First-principles data

1. WMoS4 (Amm2), (100) surface: band alignment (HSE06, as a correction to r2SCAN+rVV10) min(CBO, VBO) with respect to rutile TiO2 (HSE06) -2.69 eV, HSE06 valence band offset Ev(rutile TiO2) − Ev(material) -2.69 eV, HSE06 conduction band minimum of the most stable surface referenced to the rutile TiO2 CBM 0.77 eV